Calculations on C15 Laves phase BaPd2 (r2SCAN-relaxed structure) with r2SCAN with spin–orbit coupling + Boltzmann transport with a constant mean free path (remark: not checked against measurements) yield an orbital magnetoresistance with the field perpendicular to the current (three-axis average, field × mean free path = 100 T nm) of 2.4 %, an orbital magnetoresistance with the field perpendicular to the current (three-axis average, field × mean free path = 1000 T nm) of 120 %, a longitudinal orbital magnetoresistance Δρ/ρ at Bℓ = 100 T nm, averaged over three axes of 0.42 % and a longitudinal orbital magnetoresistance Δρ/ρ at Bℓ = 1000 T nm, averaged over three axes of 6.4 %.
Calculations on Td-IrNbTe4 (crystal structure from r²SCAN, cell edges a, b, c in order of increasing length) with r2SCAN + Boltzmann transport with a constant mean free path (remark: not checked against measurements; without dispersion, so weakly bound layers or chains may lie too far apart; its Fermi surface is small, so slight doping could change this greatly) yield an orbital magnetoresistance with the field perpendicular to the current (three-axis average, field × mean free path = 100 T nm) of 4.4 %, an orbital magnetoresistance with the field perpendicular to the current (three-axis average, field × mean free path = 1000 T nm) of 130 %, a longitudinal orbital magnetoresistance Δρ/ρ at Bℓ = 100 T nm, averaged over three axes of 1.5 % and a longitudinal orbital magnetoresistance Δρ/ρ at Bℓ = 1000 T nm, averaged over three axes of 11 %.
With PBEsol + Boltzmann transport with a constant mean free path, we obtain for 1T-Nb2CS2 [P-3m1] (r2SCAN structure) (remark: not checked against measurements; without dispersion, so weakly bound layers or chains may lie too far apart) an orbital magnetoresistance with the field perpendicular to the current (three-axis average, field × mean free path = 100 T nm) of 1.6 %, an orbital magnetoresistance with the field perpendicular to the current (three-axis average, field × mean free path = 1000 T nm) of 53 %, a longitudinal orbital magnetoresistance Δρ/ρ at Bℓ = 100 T nm, averaged over three axes of 1.1 % and a longitudinal orbital magnetoresistance Δρ/ρ at Bℓ = 1000 T nm, averaged over three axes of 19 %.
With r2SCAN + Boltzmann transport with a constant mean free path, we obtain for Rh3Pb2S2 [R-3m] (r2SCAN structure) (remark: not checked against measurements) an orbital magnetoresistance with the field perpendicular to the current (three-axis average, field × mean free path = 100 T nm) of 1.6 %, an orbital magnetoresistance with the field perpendicular to the current (three-axis average, field × mean free path = 1000 T nm) of 44 %, a longitudinal orbital magnetoresistance Δρ/ρ at Bℓ = 100 T nm, averaged over three axes of 1.1 % and a longitudinal orbital magnetoresistance Δρ/ρ at Bℓ = 1000 T nm, averaged over three axes of 28 %.
Calculations on SrSn3 [R-3m] (r2SCAN structure) with HSE06 + Boltzmann transport with a constant mean free path (remark: not checked against measurements) yield an orbital magnetoresistance with the field perpendicular to the current (three-axis average, field × mean free path = 100 T nm) of 4.3 %, an orbital magnetoresistance with the field perpendicular to the current (three-axis average, field × mean free path = 1000 T nm) of 75 %, a longitudinal orbital magnetoresistance Δρ/ρ at Bℓ = 100 T nm, averaged over three axes of 2.1 % and a longitudinal orbital magnetoresistance Δρ/ρ at Bℓ = 1000 T nm, averaged over three axes of 30 %.
Calculations on Hf5ZnSb3 [P63/mcm] (r2SCAN structure) with r2SCAN + Boltzmann transport with a constant mean free path (remark: not checked against measurements) yield an orbital magnetoresistance with the field perpendicular to the current (three-axis average, field × mean free path = 100 T nm) of 4.7 %, an orbital magnetoresistance with the field perpendicular to the current (three-axis average, field × mean free path = 1000 T nm) of 69 %, a longitudinal orbital magnetoresistance Δρ/ρ at Bℓ = 100 T nm, averaged over three axes of 2.4 % and a longitudinal orbital magnetoresistance Δρ/ρ at Bℓ = 1000 T nm, averaged over three axes of 27 %.
With PBEsol + Boltzmann transport with a constant mean free path, we obtain for CaLi2 [Fd-3m] (r2SCAN-relaxed structure) (remark: not checked against measurements) an orbital magnetoresistance with the field perpendicular to the current (three-axis average, field × mean free path = 100 T nm) of 4.0 %, an orbital magnetoresistance with the field perpendicular to the current (three-axis average, field × mean free path = 1000 T nm) of 69 %, a longitudinal orbital magnetoresistance Δρ/ρ at Bℓ = 100 T nm, averaged over three axes of 2.3 % and a longitudinal orbital magnetoresistance Δρ/ρ at Bℓ = 1000 T nm, averaged over three axes of 34 %.
Calculations on BiPtSe [P213] (r2SCAN-relaxed structure) with PBEsol + Boltzmann transport with a constant mean free path (remark: not checked against measurements) yield an orbital magnetoresistance with the field perpendicular to the current (three-axis average, field × mean free path = 100 T nm) of 1.5 %, an orbital magnetoresistance with the field perpendicular to the current (three-axis average, field × mean free path = 1000 T nm) of 49 %, a longitudinal orbital magnetoresistance Δρ/ρ at Bℓ = 100 T nm, averaged over three axes of 0.67 % and a longitudinal orbital magnetoresistance Δρ/ρ at Bℓ = 1000 T nm, averaged over three axes of 22 %.
With HSE06 + Boltzmann transport with a constant mean free path, we obtain for B2Ru3Y [P6/mmm] (r2SCAN-relaxed structure) (remark: not checked against measurements) an orbital magnetoresistance with the field perpendicular to the current (three-axis average, field × mean free path = 100 T nm) of 0.98 %, an orbital magnetoresistance with the field perpendicular to the current (three-axis average, field × mean free path = 1000 T nm) of 30 %, a longitudinal orbital magnetoresistance Δρ/ρ at Bℓ = 100 T nm, averaged over three axes of 0.43 % and a longitudinal orbital magnetoresistance Δρ/ρ at Bℓ = 1000 T nm, averaged over three axes of 13 %.
With r2SCAN + Boltzmann transport with a constant mean free path, we obtain for orthorhombic Te2W (crystal structure from r²SCAN, cell edges a, b, c in order of increasing length) (remark: not checked against measurements; without dispersion, so weakly bound layers or chains may lie too far apart; its Fermi surface is small, so slight doping could change this greatly) an orbital magnetoresistance with the field perpendicular to the current (three-axis average, field × mean free path = 100 T nm) of 3.9 %, an orbital magnetoresistance with the field perpendicular to the current (three-axis average, field × mean free path = 1000 T nm) of 150 %, a longitudinal orbital magnetoresistance Δρ/ρ at Bℓ = 100 T nm, averaged over three axes of 1.2 % and a longitudinal orbital magnetoresistance Δρ/ρ at Bℓ = 1000 T nm, averaged over three axes of 13 %.
With LAK + Boltzmann transport with a constant mean free path, we obtain for Th3P4-type La3Te4 (r2SCAN-relaxed structure) (remark: not checked against measurements; without dispersion, so weakly bound layers or chains may lie too far apart) an orbital magnetoresistance with the field perpendicular to the current (three-axis average, field × mean free path = 100 T nm) of 0.60 %, an orbital magnetoresistance with the field perpendicular to the current (three-axis average, field × mean free path = 1000 T nm) of 13 %, a longitudinal orbital magnetoresistance Δρ/ρ at Bℓ = 100 T nm, averaged over three axes of 0.32 % and a longitudinal orbital magnetoresistance Δρ/ρ at Bℓ = 1000 T nm, averaged over three axes of 5.3 %.
With r2SCAN with spin–orbit coupling + Boltzmann transport with a constant mean free path, we obtain for tetragonal YC2 [I4/mmm] (r2SCAN structure) (remark: not checked against measurements) an orbital magnetoresistance with the field perpendicular to the current (three-axis average, field × mean free path = 100 T nm) of 0.88 %, an orbital magnetoresistance with the field perpendicular to the current (three-axis average, field × mean free path = 1000 T nm) of 15 %, a longitudinal orbital magnetoresistance Δρ/ρ at Bℓ = 100 T nm, averaged over three axes of 0.15 % and a longitudinal orbital magnetoresistance Δρ/ρ at Bℓ = 1000 T nm, averaged over three axes of 3.5 %.
With PBEsol + Boltzmann transport with a constant mean free path, we obtain for B4LuNi [Pbam] (crystal structure from r2SCAN, cell edges c, a, b in order of increasing length) (remark: not checked against measurements) an orbital magnetoresistance with the field perpendicular to the current (three-axis average, field × mean free path = 100 T nm) of 2.1 %, an orbital magnetoresistance with the field perpendicular to the current (three-axis average, field × mean free path = 1000 T nm) of 56 %, a longitudinal orbital magnetoresistance Δρ/ρ at Bℓ = 100 T nm, averaged over three axes of 1.2 % and a longitudinal orbital magnetoresistance Δρ/ρ at Bℓ = 1000 T nm, averaged over three axes of 22 %.
With r2SCAN + Boltzmann transport with a constant mean free path, we obtain for Ni4ScSn [F-43m] (r2SCAN-relaxed structure) (remark: not checked against measurements) an orbital magnetoresistance with the field perpendicular to the current (three-axis average, field × mean free path = 100 T nm) of 2.2 %, an orbital magnetoresistance with the field perpendicular to the current (three-axis average, field × mean free path = 1000 T nm) of 43 %, a longitudinal orbital magnetoresistance Δρ/ρ at Bℓ = 100 T nm, averaged over three axes of 1.2 % and a longitudinal orbital magnetoresistance Δρ/ρ at Bℓ = 1000 T nm, averaged over three axes of 19 %.
With LAK + Boltzmann transport with a constant mean free path, we obtain for WCoP [Pnma] (r2SCAN structure, axes b < a < c) (remark: not checked against measurements) an orbital magnetoresistance with the field perpendicular to the current (three-axis average, field × mean free path = 100 T nm) of 1.9 %, an orbital magnetoresistance with the field perpendicular to the current (three-axis average, field × mean free path = 1000 T nm) of 47 %, a longitudinal orbital magnetoresistance Δρ/ρ at Bℓ = 100 T nm, averaged over three axes of 0.72 % and a longitudinal orbital magnetoresistance Δρ/ρ at Bℓ = 1000 T nm, averaged over three axes of 14 %.
Calculations on CaF2-type NiSi2 (r2SCAN-relaxed structure) with PBEsol + Boltzmann transport with a constant mean free path (remark: not checked against measurements) yield an orbital magnetoresistance with the field perpendicular to the current (three-axis average, field × mean free path = 100 T nm) of 1.0 %, an orbital magnetoresistance with the field perpendicular to the current (three-axis average, field × mean free path = 1000 T nm) of 33 %, a longitudinal orbital magnetoresistance Δρ/ρ at Bℓ = 100 T nm, averaged over three axes of 0.74 % and a longitudinal orbital magnetoresistance Δρ/ρ at Bℓ = 1000 T nm, averaged over three axes of 14 %.
Calculations on BaCu [P63/mmc] (r2SCAN-relaxed structure) with LAK + Boltzmann transport with a constant mean free path (remark: not checked against measurements; without dispersion, so weakly bound layers or chains may lie too far apart) yield an orbital magnetoresistance with the field perpendicular to the current (three-axis average, field × mean free path = 100 T nm) of 5.1 %, an orbital magnetoresistance with the field perpendicular to the current (three-axis average, field × mean free path = 1000 T nm) of 94 %, a longitudinal orbital magnetoresistance Δρ/ρ at Bℓ = 100 T nm, averaged over three axes of 2.2 % and a longitudinal orbital magnetoresistance Δρ/ρ at Bℓ = 1000 T nm, averaged over three axes of 30 %.
Calculations on D023 Al3Zr [I4/mmm] (r2SCAN-relaxed structure) with r2SCAN + Boltzmann transport with a constant mean free path (remark: not checked against measurements) yield an orbital magnetoresistance with the field perpendicular to the current (three-axis average, field × mean free path = 100 T nm) of 1.2 %, an orbital magnetoresistance with the field perpendicular to the current (three-axis average, field × mean free path = 1000 T nm) of 41 %, a longitudinal orbital magnetoresistance Δρ/ρ at Bℓ = 100 T nm, averaged over three axes of 0.56 % and a longitudinal orbital magnetoresistance Δρ/ρ at Bℓ = 1000 T nm, averaged over three axes of 20 %.
Calculations on Hf5NiSn3 [P63/mcm] (r2SCAN-relaxed structure) with r2SCAN with spin–orbit coupling + Boltzmann transport with a constant mean free path (remark: not checked against measurements) yield an orbital magnetoresistance with the field perpendicular to the current (three-axis average, field × mean free path = 100 T nm) of 4.0 %, an orbital magnetoresistance with the field perpendicular to the current (three-axis average, field × mean free path = 1000 T nm) of 94 %, a longitudinal orbital magnetoresistance Δρ/ρ at Bℓ = 100 T nm, averaged over three axes of 2.2 % and a longitudinal orbital magnetoresistance Δρ/ρ at Bℓ = 1000 T nm, averaged over three axes of 36 %.
Calculations on BiO2Y2 [I4/mmm] (r2SCAN-relaxed structure) with HSE06 + Boltzmann transport with a constant mean free path (remark: not checked against measurements) yield an orbital magnetoresistance with the field perpendicular to the current (three-axis average, field × mean free path = 100 T nm) of 0.50 %, an orbital magnetoresistance with the field perpendicular to the current (three-axis average, field × mean free path = 1000 T nm) of 21 %, a longitudinal orbital magnetoresistance Δρ/ρ at Bℓ = 100 T nm, averaged over three axes of 0.19 % and a longitudinal orbital magnetoresistance Δρ/ρ at Bℓ = 1000 T nm, averaged over three axes of 5.2 %.
Calculations on InNi2Sc2 [P4/mbm] (r2SCAN-relaxed structure) with r2SCAN with spin–orbit coupling + Boltzmann transport with a constant mean free path (remark: not checked against measurements) yield an orbital magnetoresistance with the field perpendicular to the current (three-axis average, field × mean free path = 100 T nm) of 3.0 %, an orbital magnetoresistance with the field perpendicular to the current (three-axis average, field × mean free path = 1000 T nm) of 48 %, a longitudinal orbital magnetoresistance Δρ/ρ at Bℓ = 100 T nm, averaged over three axes of 0.64 % and a longitudinal orbital magnetoresistance Δρ/ρ at Bℓ = 1000 T nm, averaged over three axes of 7.7 %.
With r2SCAN + Boltzmann transport with a constant mean free path, we obtain for AgBi6S9 [C2/m] (at the r2SCAN equilibrium geometry, lattice constants ordered b < a < c) (remark: not checked against measurements; without dispersion, so weakly bound layers or chains may lie too far apart) an orbital magnetoresistance with the field perpendicular to the current (three-axis average, field × mean free path = 100 T nm) of 3.7 %, an orbital magnetoresistance with the field perpendicular to the current (three-axis average, field × mean free path = 1000 T nm) of 110 %, a longitudinal orbital magnetoresistance Δρ/ρ at Bℓ = 100 T nm, averaged over three axes of 3.6 % and a longitudinal orbital magnetoresistance Δρ/ρ at Bℓ = 1000 T nm, averaged over three axes of 41 %.
Calculations on BeTa2 [I4/mcm] (r2SCAN-relaxed structure) with LAK + Boltzmann transport with a constant mean free path (remark: not checked against measurements) yield an orbital magnetoresistance with the field perpendicular to the current (three-axis average, field × mean free path = 100 T nm) of 2.5 %, an orbital magnetoresistance with the field perpendicular to the current (three-axis average, field × mean free path = 1000 T nm) of 62 %, a longitudinal orbital magnetoresistance Δρ/ρ at Bℓ = 100 T nm, averaged over three axes of 1.1 % and a longitudinal orbital magnetoresistance Δρ/ρ at Bℓ = 1000 T nm, averaged over three axes of 17 %.
With r2SCAN + Boltzmann transport with a constant mean free path, we obtain for Heusler AlHfPd2 (r2SCAN-relaxed structure) (remark: not checked against measurements; the lattice has imaginary phonons at 295 K in one or more functionals) an orbital magnetoresistance with the field perpendicular to the current (three-axis average, field × mean free path = 100 T nm) of 1.3 %, an orbital magnetoresistance with the field perpendicular to the current (three-axis average, field × mean free path = 1000 T nm) of 42 %, a longitudinal orbital magnetoresistance Δρ/ρ at Bℓ = 100 T nm, averaged over three axes of 0.76 % and a longitudinal orbital magnetoresistance Δρ/ρ at Bℓ = 1000 T nm, averaged over three axes of 12 %.